Computed values

Q: What does RPBE give for the (11-20) surface of CoAg in P-6m2 (6.8 Å film)?
A: The electron work function is 3.89 eV.

Q: What does PBEsol give for a neutral tungsten-on-titanium antisite (site 1 of 3) in Ti3WAl8 in Amm2, no. 38 (36-atom supercell, referenced to the pure elements)?
A: The ΔE_f is 1.40 eV.

Q: What does PBE give for the (010) surface of CaMgF4 in Cmmm (7.1 Å film)?
A: The E_surf is 0.44 J/m2.

Task: estimate the r²SCAN+D3(BJ)-ATM result for a sheet of NbMoSe4 in Pmma, no. 51 (4-layer).
Answer: energy of cleavage 0.36 J/m2

Task: estimate the r2SCAN result for the (0001) surface of Ag3Cd in P63/mmc (7.2 Å film) (remark: doubtful).
Answer: average DOS within approximately ±0.2 eV of the Fermi level 0.243 states/eV per atom

Task: estimate the r2SCAN result for Hg2ZnTe3 in Imm2, no. 44.
Answer: cell volume per atom 33.0 Å³ per atom

Task: estimate the PBE result for the (110) surface of YScN2 in P4/mmm (7.1 Å film).
Answer: mean NN distance 2.273 angstrom, geometric slab thickness excluding atomic radii 4.780 angstrom and minimum interatomic distance 2.183 angstrom

Task: estimate the PBEsol result for PtPdGeSi(010) in Pmc21, no. 26 (slab thickness = 12.2 Å).
Answer: average DOS within approximately ±0.2 eV of the Fermi level 0.384 states/eV per atom

Task: estimate the AM05 result for Ta2VCN2 in P3m1.
Answer: average DOS within approximately ±0.4 eV of the Fermi level 0.459 states/eV per atom

Task: estimate the r²SCAN+D3(BJ) result for a sheet of In2SeS in P63mc, no. 186 (1 monolayer).
Answer: energy of cleavage 0.26 J/m2

Task: estimate the r2SCAN result for the (11-20) surface of WC-type MoN in P-6m2 (4.3 Å film) (remark: doubtful: it includes the strain energy of another functional's geometry).
Answer: E_surf 2.21 J/m2

Task: estimate the PBE result for Fe3Co2Ni(110) in P4/mmm, no. 123 (slab thickness = 8.1 Å).
Answer: average DOS within approximately ±0.2 eV of the Fermi level 0.727 states/eV per atom and highest spin moment of any atom 2.943 Bohr magnetons